## Cs$_{2}$SnHg$_{2}$Te$_{4}$ [C2/m], (010)-oriented surface, film thickness 7.0 Å
DFT (PBEsol) results
electron affinity χ: 2.78 eV

## AlGeO$_{3}$ [P$\bar{3}$1m], (11$\bar{2}$0)-oriented surface, film thickness 4.8 Å
r²SCAN+D3(BJ)-ATM results
electron affinity χ: 5.13 eV

## Cs5H4Br [C2/m], (110) surface, 13.0 Å film
DFT (PBEsol) results
electron affinity χ: 0.78 eV

## ordered Mg$_{0.5}$Cd$_{0.5}$Se [R$\bar{3}$m], (11$\bar{2}$0)-oriented surface, film thickness 7.9 Å
LAK results
electron affinity χ: 4.25 eV

## ordered In$_{0.6}$Ga$_{0.4}$P [I$\bar{4}$m2], (100)-oriented surface, film thickness 4.0 Å
sX-LDA results
electron affinity χ: 3.91 eV

## SrHN [I4mm], (110)-oriented surface, film thickness 15.9 Å
HISS results
electron affinity χ: 0.89 eV

## tetragonal gadolinium orthoniobate, (001)-oriented surface, film thickness 5.5 Å
DFT (PBEsol) results
electron affinity χ: 4.04 eV

## BaMg$_{2}$Bi$_{2}$ [I4/mmm], (101)-oriented surface, film thickness 8.8 Å
mBEEF results
electron affinity χ: 3.54 eV

## Ra$_{2}$PdO$_{3}$ [Immm], (010)-oriented surface, film thickness 8.2 Å
MGGAC results
electron affinity χ: 2.22 eV

## TiSi3C4 [Cm], (010) surface, 4.7 Å film
r²SCAN+D3(BJ)-ATM results
electron affinity χ: 4.41 eV

## Mg6S5Se [C2/m], (010) surface, 5.5 Å film
hybrid DFT (HSE06) results
electron affinity χ: 3.63 eV

## YTlSeTe [P$\bar{6}$m2], (11$\bar{2}$0)-oriented surface, film thickness 8.4 Å
DFT (r2SCAN) results
electron affinity χ: 2.94 eV

## BaScAuTe$_{3}$ [P2$_{1}$/m], (110)-oriented surface, film thickness 11.5 Å
DFT-LDA results
electron affinity χ: 3.68 eV

## Ga$_{3}$NPSb [Cm], (010)-oriented surface, film thickness 3.7 Å
HISS results
electron affinity χ: 3.36 eV

## Cd2SnSiAs4 [I-4], (100) surface, 14.9 Å film
DFT (PBEsol) results
electron affinity χ: 4.05 eV

## HfTe$_{2}$Cl$_{2}$ [C2/m], (001)-oriented surface, film thickness 12.9 Å
DFT (r2SCAN) results
electron affinity χ: 4.65 eV

## SrH$_{4}$N$_{2}$ [I4$_{1}$/amd], (110)-oriented surface, film thickness 7.7 Å
DFT (PBEsol) results
electron affinity χ: 1.83 eV

## VTe$_{2}$ (vanadium(IV) telluride) [R3m], isolated sheet, 1-layer
DFT-LDA results
electron affinity χ: 5.23 eV

## ScInSe2 [R-3m], (11-20) surface, 7.7 Å film
MS2 results
electron affinity χ: 3.63 eV

## RhPCl$_{2}$ [P3m1], isolated sheet, 2-layer-thick film
r²SCAN+D3(BJ) results
remark: doubtful
electron affinity χ: 5.99 eV

## ordered Cs$_{0.5}$Rb$_{0.5}$YSe$_{2}$ [P$\bar{6}$m2], (11$\bar{2}$0)-oriented surface, film thickness 4.2 Å
DFT (PBEsol) results
electron affinity χ: 2.51 eV

## YbCeSe$_{3}$ [Cmcm], (100)-oriented surface, film thickness 8.0 Å
hybrid DFT (HSE06) results
electron affinity χ: 4.71 eV

## Rb$_{2}$PdO$_{2}$ [Cmc2$_{1}$], (010)-oriented surface, film thickness 22.3 Å
MS1 results
electron affinity χ: 1.33 eV

## CsRbAuP [Ama2], (010)-oriented surface, film thickness 19.0 Å
HISS results
electron affinity χ: 1.85 eV

## ZnAlAsS [R3m], (11$\bar{2}$0)-oriented surface, film thickness 9.8 Å
hybrid DFT (HSE06) results
electron affinity χ: 3.71 eV

## ZnMoN2 [P63/mmc], (11-20) surface, 4.3 Å film
DFT-LDA results
electron affinity χ: 4.59 eV

## AgInS$_{2}$ (AIS) [Pmn2$_{1}$], (100)-oriented surface, film thickness 6.2 Å
BEEF-vdW results
electron affinity χ: 4.69 eV

## NaSe (disodium diselenide) [P6$_{3}$/mmc], (11$\bar{2}$0)-oriented surface, film thickness 4.7 Å
hybrid DFT (HSE06) results
electron affinity χ: 2.44 eV

## GdZnPO [R-3m], (11-20) surface, 5.8 Å film
DFT (PBEsol) results
electron affinity χ: 3.22 eV

## LaSF [P-6m2], (11-20) surface, 16.4 Å film
HSE12s results
electron affinity χ: 3.01 eV

## vacancy-ordered double perovskite Rb2ZrCl6 [Fm-3m], (111) surface, 17.5 Å film
DFT (PBEsol) results
electron affinity χ: 3.30 eV

## Mg2Cd3Se2Te3 [Cm], (010) surface, 6.7 Å film
DFT (PBEsol) results
electron affinity χ: 3.67 eV